Computed values

tetragonal CaPbHfTiO6 (space group I-4) by GGA-PBE => formation enthalpy -2.84 eV per atom
orthorhombic BaPb (010) (space group Cmcm), 12.9 Å film by PW91 => work function 2.06 eV
orthorhombic ordered GaAs0.4Sb0.6 (100) (space group Imm2), 8.4 Å film by r²SCAN => ionization energy 4.91 eV
Hf2ZrSe6, sheet by HSE03 => E_vac − E_CBM 4.93 eV
rhombohedral ZnGeAs2 (11-20) (space group R3m), 6.0 Å film by r²SCAN (remark: doubtful: it includes the strain energy of another functional's geometry) => surface energy 0.65 J/m²
orthorhombic ordered In0.5Al0.5N (100) (space group Pmn21), 8.2 Å film by PET-MAD-S 1.6 (machine-learned potential) => surface energy 1.65 J/m²
alpha-MoCl3 (space group C2/m) by DFT-LDA => maximum spin magnetic moment on a single atom 0.000 Bohr magnetons
periclase (MgO), (001) surface plane, 12.7 Å film by PBE+D3(BJ) => ionization energy 5.24 eV [measured: MgO (Fm-3m): ionisation energy = 6.7 eV (MIES)]
HfC, (001) film, about 12 Å thick, with Zr for the outermost Hf by GGA-PBE => D(E) averaged from about 0.2 eV below to about 0.2 eV above E_F 0.152 states/eV per atom
trigonal TiAsCl (space group P3m1), neutral Ti vacancy (V_Ti), under +1% of biaxial strain in the (0001) plane, 27-atom cell, from the pure elements by PBE+D3(BJ) => defect formation enthalpy ΔH_f 2.92 eV
tetragonal ordered SrZr0.5Ti0.5O3 (space group I4/m) by AM05 (remark: doubtful: the cell and its end members may not have kept one structure) => E_mix (ref. SrTiO3 and SrZrO3, both I4/mcm) 9.970 meV/atom
rhombohedral BiSbTe3 (space group R3m), sheet, 1 layer by PBE+D3(BJ) => computed minimum direct band gap 1.041 eV